Simulation summary

Within HSE06 on r2SCAN geometries, an O atom (bonded to 2 In, 1 Ga and 1 Zn; 3.81 Å from the defect) at an O vacancy holding two H (charge +2; as one H on metal and a hydroxyl; the missing O was bonded to 1 In and 2 Ga; nearest metals Ga at 1.9 Å, Ga at 2.1 Å, In at 2.3 Å, Zn at 2.9 Å and Zn at 3.1 Å) in glassy InGaZnO₄ (remark: such values missed their lab check; a learned potential made the glass; includes a lasting rearrangement of the glass) is found to have an oxygen-17 quadrupolar coupling C_Q of 5.16 MHz.